Within DFT (r2SCAN), Fr3OsF7 in P4/mbm is found to have a hull distance of 0.0 meV/atom, a mass density of 6.85 g/cm3 and a formation energy with SOC of -2.555 eV atom⁻¹.